Calculated properties

Within r²SCAN molecular dynamics, the recoil ejection of Al from the surface of pristine Al(111) (kick 25° from the outward normal at a random open azimuth to the Al atom, which has 9 Al-Al bonds to the surface and is outermost, 0.83 nm² cell at 0 K) (remark: this method missed its lab check on differences between elements' cohesive energies; from the kinematics of one elastic head-on hit from behind, so not a sputtering threshold) is found to have a minimum He ion energy to give the threshold recoil of 11.5 eV, a minimum Ne ion energy to give the threshold recoil of 5.26 eV, a minimum Ar ion energy to give the threshold recoil of 5.36 eV, a minimum Kr ion energy to give the threshold recoil of 6.99 eV, a minimum Xe ion energy to give the threshold recoil of 9.11 eV and a minimum electron energy to give the threshold recoil of 59.9 keV.
The recoil ejection of F from the surface of fluorinated monoclinic HfO2(001), with 7.6 bridging F per nm² (kick 25° from the outward normal at a random open azimuth to the F atom, which has 2 F-Hf bonds to the surface and is outermost, 1.06 nm² cell at 0 K) was studied in r²SCAN molecular dynamics (remark: not checked against measurements; the fragment may still share charge with the slab where its flight was stopped; from the kinematics of one elastic head-on hit from behind, so not a sputtering threshold), where its minimum He ion energy to give the threshold recoil equals 16.6 eV, its minimum Ne ion energy to give the threshold recoil equals 9.58 eV, its minimum Ar ion energy to give the threshold recoil equals 11.0 eV, its minimum Kr ion energy to give the threshold recoil equals 15.9 eV, its minimum Xe ion energy to give the threshold recoil equals 21.7 eV and its minimum electron energy to give the threshold recoil equals 77.0 keV.